Computed values

| Formula | Symmetry | System | Theory | Result |
|---|---|---|---|---|
| GeSiN₂O | No. 9 | - | MACE-MPA-0+D3(BJ) (machine-learned potential) | E_f -1.25 eV/atom |
| chalcopyrite copper indium diselenide | - | +1.5% shear, axes [100] and [001] | DFT (PBEsol) | strain energy 0.533 meV/atom |